First-principles data

Compound  Space group  Functional  Bare conduction-electron plasma energy E$_{p}$ [eV]  Smallest principal value of unscreened ħω_p [eV]  Energy of the lowest plasmon mode [eV]  Localised surface plasmon Q factor (−ε$_{1}$/ε$_{2}$) for 633 nm light  Solar absorptivity of the opaque material [%]  Fraction of daylight transmitted by a 10-nm-thick film [%]
Au$_{4}$CuSn$_{2}$Sr  R-3m  r2SCAN  4.91  1.76  11.61  0.35  34  26